First-principles data

According to DFT-HSE06, InS (Pnnm) has a calculated band-gap energy of 2.23 eV. Experiment gives it a band gap of 1.9 eV (orthorhombic). At the DFT-PBEsol level, Ag2 Al2 Cu2 Mn1 Zn1 (P4/mmm) (m/n superlattice, m = 2, n = 2) shows a theoretical density of 7.655 g/cc, an avg. NN distance r_NN of 2.616 Å, a lattice parameter a of 4.071 Å, a cell length c of 13.54 Å, an average distance d_avg from Cu to the 12 nearest atoms of 2.655 Å and an average distance d_avg from Ag to the 12 nearest atoms of 2.798 Å. At the DFT-r2SCAN level, HfTe2 (P63mc) shows an electronic density of states near the Fermi level (within about 0.4 eV) of 0.202 states/eV per atom. According to DFT-PBEsol, La1 Rh1 Sr1 (Cmcm) has an electronic density of states near the Fermi level (within about 0.4 eV) of 0.736 states/eV per atom. According to MACE-MPA-0 (machine-learned potential), Fe1 Mo1 Ti3 V3 (R-3) (m/n superlattice, m = 2, n = 2) (remark: doubtful: it relaxed to a cell whose proportions differ from the given one's by over 8%) has a formation enthalpy of -0.03 eV per atom. At the rev-vdW-DF2 level, Cl4 Li1 Tl1 (C2/m) shows a lattice parameter a of 13.13 Å, a b-axis length of 3.873 Å, a cell length c of 6.387 Å, a theoretical density of 4.074 g/cc, an avg. NN distance r_NN of 2.525 Å and a lattice parameter β (conventional cell) of 117.6 deg. At the OFR2 level, Hf4AgHgN2 (P-3m1) (2 + 2 superlattice) shows a formation enthalpy of -1.06 eV per atom. At the r2SCAN+SOC level, CaLaTe2 (P4/mmm) shows an electronic density of states near the Fermi level (within about 0.4 eV) of 0.413 states/eV per atom.